Hf₂WN (Immm, orthorhombic) by optB86b-vdW (remark: doubtful: it includes the strain energy of another functional's geometry) -> formation energy per atom -0.67 eV per atom